Simulation summary

Task: estimate the PBEsol+DMFT result for Mg₄NiPtS₈ [C2/m] (+1.6% uniaxial strain along [100], other dimensions held).
Answer: long-time d-shell moment in the paramagnet (maximum over sites) 0.163 μB, largest instantaneous d-shell magnetic moment 1.138 μB and quasiparticle mass enhancement 1/Z 1.107